DFT results

cubic RuPo2 (Pa-3, cubic) by r²SCAN -> enthalpy of formation -0.04 eV atom⁻¹
DyRhBi (P-62m) by r²SCAN -> enthalpy of formation -0.84 eV atom⁻¹
tetragonal AgTcO4 (I41/amd, tetragonal) by r2SCAN+rVV10 -> enthalpy of formation -1.19 eV atom⁻¹
h-BN by r2SCAN+rVV10 -> enthalpy of formation -1.41 eV atom⁻¹; vs observed: formation enthalpy -60.2 kcal/mol (hexagonal, 298 K, fluorine combustion calorimetry)